[DFT-r2SCAN] ScRhSi2 (Pnma): electrons per atom (filled shells, Sc 3d) = 2.0, band centre from the Fermi level (filled shells, Sc 3d) = -2.65 eV, electrons per atom (filled shells, Rh 4d) = 8.4, band centre from the Fermi level (filled shells, Rh 4d) = -3.53 eV, electrons per atom (filled shells, Si 3p) = 2.9, band centre from the Fermi level (filled shells, Si 3p) = -4.21 eV
[r2SCAN+rVV10] NpO2(SeO3) (P21/m): calculated band gap = 0.99 eV
[r2SCAN+U] Na2O6TaU (P4mm): energy above hull = 69 meV/atom, density = 6.60 g/cm³
[r2SCAN+rVV10] Ba4P4Ta (P4_2/nmc): resistivity times mean free path along worst axis = 215 ×10⁻¹⁶ Ω m², spin polarisation of current = 66 %
[r2SCAN+rVV10] C8H6ClN3O (P-1): electron effective mass = 3.90 m_e
[r2SCAN+rVV10] C18H10Cl2O2 (P-1): electron density of states mass = 5.5 m_e, effective density of conduction states at 300 K = 3.2e+20 per cm³, distance to the next conduction band = 0.09 eV, hole mass = 5.4 m_e, hole density of states mass = 4.9 m_e, effective density of valence states at 300 K = 2.7e+20 per cm³
[r2SCAN+rVV10] AgTe2Cl (P21/c): energy above hull = 0.0 meV/atom, cohesive energy = 2.71 eV/atom, density = 5.66 g/cm³, formation energy with spin-orbit coupling = -0.340 eV/atom
[DFT-r2SCAN] Cu3GaS4 (I-42m): interband ε2 (3 eV) = 0.27, interband ε2 (5 eV) = 4.4
[DFT-r2SCAN] Al2Ba3Zn4 (C2/m): permittivity at 633 nm (ε1) = -4.8, permittivity at 633 nm (ε2) = 12
[DFT-HSE06] Cu5O13Sc5 (P1): calculated least direct gap = 0.89 eV
[DFT-r2SCAN] Co2FeNNi (P4/mmm): colour CIELAB (L*) = 76, colour CIELAB (a*) = 1, colour CIELAB (b*) = 0.00, colour CIELAB (C*) = 1
[DFT-r2SCAN] MnO6PoSr (P312): magnetic moment = 0.00 μB/atom